Calculated properties

ωB97X-D3(BJ) run on gaseous Ta(OEt)5⁺, doublet, cation of: pentaethoxotantalum finished: Ta Hirshfeld charge = 0.90 e, least positive Hirshfeld charge on one ethoxo ligand = -0.06 e, most positive Hirshfeld charge on one ethoxo ligand = 0.26 e, Hirshfeld spin population on the Ta atom = 0.01, lowest Hirshfeld spin population on one ethoxo ligand = 0.00, highest Hirshfeld spin population on one ethoxo ligand = 0.95
ωB97X-D3(BJ) run on gaseous Ta(OH)⁺, quartet, cation of: hydroxotantalum (remark: a ground state's spin is unsure) finished: Ta Hirshfeld charge = 0.96 e, Hirshfeld charge on the hydroxyl group = 0.04 e, Hirshfeld spin population on the Ta atom = 3.00, Hirshfeld spin population on the hydroxo ligand = 0.00
ωB97X-D3(BJ) run on gaseous TaCl4(OCH2CF3), name: tetrachloro(2,2,2-trifluoroethoxo)tantalum finished: Ta Hirshfeld charge = 0.65 e, min. signed Hirshfeld charge on one Cl atom = -0.18 e, highest Hirshfeld charge on any Cl atom = -0.11 e, Hirshfeld charge on the 2,2,2-trifluoroethoxo ligand = -0.11 e
ωB97X-D3(BJ) run on gaseous Ta(NtBu)F⁺, doublet, cation of: (tert-butylimido)fluorotantalum finished: Ta Hirshfeld charge = 1.10 e, Hirshfeld charge of the tert-butylimido group = 0.05 e, F Hirshfeld charge = -0.15 e, Hirshfeld spin population on the Ta atom = 1.02, Hirshfeld spin population of the tert-butylimido group = -0.03, Hirshfeld spin population on the F atom = 0.01
ωB97X-D3(BJ) run on gaseous TaO2I, name: iododioxotantalum finished: Ta Hirshfeld charge = 0.90 e, q_Hirshfeld per O atom = -0.40 e, I Hirshfeld charge = -0.10 e
ωB97X-D3(BJ) run on gaseous TaCpCl4⁺, doublet, cation of: tetrachloro(cyclopentadienyl)tantalum finished: Ta Hirshfeld charge = 0.58 e, Cp ligand charge (Hirshfeld) = 0.42 e, min. signed Hirshfeld charge on one Cl atom = -0.06 e, highest Hirshfeld charge on any Cl atom = 0.06 e, Hirshfeld spin population on the Ta atom = 0.00, integrated spin density on the cyclopentadienyl moiety (Hirshfeld partitioning) = 0.01
ωB97X-D3(BJ) run on gaseous TaF4(OH)⁻, doublet, anion of: tetrafluoro(hydroxo)tantalum finished: Ta Hirshfeld charge = 0.59 e, min. signed Hirshfeld charge on one F atom = -0.36 e, highest Hirshfeld charge on any F atom = -0.30 e, Hirshfeld charge on the hydroxyl group = -0.28 e, Hirshfeld spin population on the Ta atom = 0.83, lowest Hirshfeld spin population among the fluorine atoms = 0.01
ωB97X-D3(BJ) run on gaseous TaO2I⁺, doublet, cation of: iododioxotantalum finished: Ta Hirshfeld charge = 1.09 e, min. signed Hirshfeld charge on one O atom = -0.31 e, highest Hirshfeld charge on any O atom = -0.30 e, I Hirshfeld charge = 0.51 e, Hirshfeld spin population on the Ta atom = -0.03, lowest Hirshfeld spin population among the oxygen atoms = 0.00
ωB97X-D3(BJ) run on gaseous TaI4, name: tantalum tetraiodide finished: Ta Hirshfeld charge = 0.28 e, q_Hirshfeld per I atom = -0.07 e, Hirshfeld spin population on the Ta atom = 0.76, unpaired spin population on each iodine from Hirshfeld analysis = 0.06
ωB97X-D3(BJ) run on gaseous Ta(NtBu)(NEt2)2, name: (tert-butylimido)bis(diethylamido)tantalum finished: Ta Hirshfeld charge = 0.50 e, Hirshfeld charge of the tert-butylimido group = -0.32 e, least positive Hirshfeld charge on one diethylamido ligand = -0.12 e, most positive Hirshfeld charge on one diethylamido ligand = -0.07 e, Hirshfeld spin population on the Ta atom = 0.96, Hirshfeld spin population of the tert-butylimido group = 0.00